Simulation summary

Formula, Space group, System, Method, Remark, Formation energy E_f [eV]
R8 Ge, -, "neutral V_Ge (site 1 of 2), vs. pure elements, 32 atoms/cell", GFN1-xTB (tight binding), doubtful: it includes the strain energy of another functional's geometry, 0.59
Ti3S5Se, -, "neutral Ti vacancy (next to 5 S and 1 Se) in a sheet, 27-atom cell, from the pure elements", DFT-PBEsol, -, 5.78
ScGa3O6, P-3m1, "neutral O vacancy (next to 1 Ga and 3 Sc), 30-atom cell, from the pure elements", SevenNet-0 (machine-learned potential), -, 5.22
Al3B2GaN6, No. 8, "neutral Ga_Al (site 1 of 3), vs. pure elements, 36 atoms/cell", DFT-PBEsol, -, 1.76
hcp Re, -, "neutral Re_i, vs. pure elements, 36 atoms/cell", DFT (LDA), doubtful: it includes the strain energy of another functional's geometry, 9.02
AlAs2Ga2P, No. 119, "neutral V_Al, vs. pure elements, 30 atoms/cell", PBEsol+D3, -, 3.71
KNbO3, No. 6, "neutral V_O (6-fold site), vs. pure elements, 30 atoms/cell", SevenNet-0 (machine-learned potential), -, 4.09
Al3GaP4, P-43m, "neutral Al vacancy, 32-atom cell, from the pure elements", PBE+D4, doubtful: it includes the strain energy of another functional's geometry, 5.25